Calculated properties

magnesium cadmium sulfide Mg4CdS5 (No. 82), (132)-oriented surface by r²SCAN+rVV10 -> E_surf 0.74 J/m^2
thallium scandium telluride TlScTe2 (No. 166), (0001)-oriented surface, another cut by r²SCAN+rVV10 (remark: may be polar) -> E_surf 0.68 J/m^2
barium palladium aluminum silicide BaPd4AlSi2 (No. 123), (001)-oriented surface by r2SCAN meta-GGA -> E_surf 0.88 J/m^2
Mg2Zr3N5 (C2/m), (010) surface by r2SCAN meta-GGA -> E_surf 1.36 J/m^2
LiAl5Sb4Te2 (C2), (310) surface by r²SCAN+rVV10 (remark: may be polar) -> E_surf 0.67 J/m^2
barium gold arsenide BaAuAs (No. 194), (10-12)-oriented surface by r2SCAN meta-GGA -> E_surf 0.60 J/m^2
molybdenum dinitride (No. 227), (100)-oriented surface by r²SCAN+rVV10 -> E_surf 0.36 J/m^2
Cs3Cu3Sb2O8 (No. 166), (0001)-oriented surface by r2SCAN meta-GGA (remark: may be polar) -> E_surf 0.56 J/m^2